DFT results

At the AM05 level, Al2GaAsSb2 in P3m1 shows a volume of 27 Å³/atom. At the PBE+D3(BJ) level, ReMoTe4 in P-6m2 shows a lattice constant a of 3.537 Å, a lattice constant c of 13.41 Å, a density of 9.056 g/cm³ and a mean distance to the nearest neighbour of 2.706 Å.